1. α-cristobalite SiO2(101) with 4.9 single silanols per nm², reaction O-Mn(iPr-amd)* + H2S → O-Mn(SH)* + HiPr-amd (co-reactant's ligand exchange; following O-H* + Mn(iPr-amd)2 → O-Mn(iPr-amd)* + HiPr-amd; the grafted Mn is bonded to one O and one OH of the surface; iPr-amd = N,N'-diisopropylacetamidinato), 1.63 nm² cell: transition-state theory on r²SCAN+rVV10 (remark: this method missed its lab check on barriers; a barrierless path may exist; a lower path may exist; the products lie above the transition state) log10 of the rate of crossing the barrier in s⁻¹ (from the gas at 1 Torr, per free site, 200 °C) 4.6, log10 of the rate of crossing the barrier in s⁻¹ (from the gas at 1 Torr, per free site, 300 °C) 4.2, log10 of the rate of crossing the barrier in s⁻¹ (from the gas at 1 Torr, per free site, 400 °C) 3.9, log10 of the rate constant of crossing the barrier in s⁻¹ (from the adsorbed state, 100 °C) 10.3, log10 of the rate constant of crossing the barrier in s⁻¹ (from the adsorbed state, 200 °C) 10.7, log10 of the rate constant of crossing the barrier in s⁻¹ (from the adsorbed state, 300 °C) 11.0
2. β-Si3N4(0001) with 6.0 NH2 and 6.0 NH per nm², reaction N-SiH2(SiH3)* + NH3 → N-SiH2(NH2)* + SiH4 (co-reactant's ligand exchange; following N-H* + Si3H8 → N-SiH2(SiH3)* + SiH4; the grafted Si is bonded to one NH of the surface), 1.50 nm² cell: transition-state theory on HSE06-D3(BJ)//r²SCAN+rVV10 (remark: r2SCAN+rVV10 missed its lab check on barriers) log10 of the rate of crossing the barrier in s⁻¹ (from the gas at 1 Torr, per free site, 100 °C) -10.4, log10 of the rate of crossing the barrier in s⁻¹ (from the gas at 1 Torr, per free site, 200 °C) -8.0, log10 of the rate of crossing the barrier in s⁻¹ (from the gas at 1 Torr, per free site, 300 °C) -6.4, log10 of the rate of crossing the barrier in s⁻¹ (from the gas at 1 Torr, per free site, 400 °C) -5.3, log10 of the rate constant of crossing the barrier in s⁻¹ (from the adsorbed state, 100 °C) -3.3, log10 of the rate constant of crossing the barrier in s⁻¹ (from the adsorbed state, 200 °C) -0.2
3. clean Si(001) 2×1, reaction Si4H10(g) → Si2H5* + Si2H5* (dissociative adsorption; the two halves go to the two atoms of one dimer) at whichever two nearby dimer atoms give the lowest path (bare Si and bare Si), 2.36 nm² simulation cell: transition-state theory on RPBE//r²SCAN+rVV10 (remark: r2SCAN+rVV10 missed its lab check on barriers) log10 of the rate of crossing the barrier in s⁻¹ (from the gas at 1 Torr, per free site, 400 °C) -6.1, log10 of the rate of crossing the barrier in s⁻¹ (from the gas at 1 Torr, per free site, 600 °C) -4.9, log10 of the rate of crossing the barrier in s⁻¹ (from the gas at 1 Torr, per free site, 800 °C) -4.1, log10 of the rate of crossing the barrier in s⁻¹ (from the gas at 1 Torr, per free site, 1000 °C) -3.5
4. Cl-terminated Ge(100)-(2×1) (one Cl per dimer atom), etch step (*Ge)2GeCl2 + HF(g) → (*Ge)GeCl2F + *GeH (HF breaking the Ge-Ge back bond; once the site has reacted with 1 Cl2), lateral cell size: 1.28 nm²: transition-state theory on HSE06-D3(BJ)//r²SCAN+rVV10 with a ωB97M-V cluster correction (remark: r2SCAN+rVV10 missed its lab check on barriers; includes the strain of a crowded layer) log10 of the rate of crossing the barrier in s⁻¹ (from the gas at 1 Torr, per free site, 25 °C) -14.3, log10 of the rate of crossing the barrier in s⁻¹ (from the gas at 1 Torr, per free site, 250 °C) -6.5, log10 of the rate of crossing the barrier in s⁻¹ (from the gas at 1 Torr, per free site, 600 °C) -2.1, log10 of the rate constant of crossing the barrier in s⁻¹ (from the adsorbed state, 25 °C) -9.3, log10 of the rate constant of crossing the barrier in s⁻¹ (from the adsorbed state, 250 °C) 0.7, log10 of the rate constant of crossing the barrier in s⁻¹ (from the adsorbed state, 600 °C) 6.0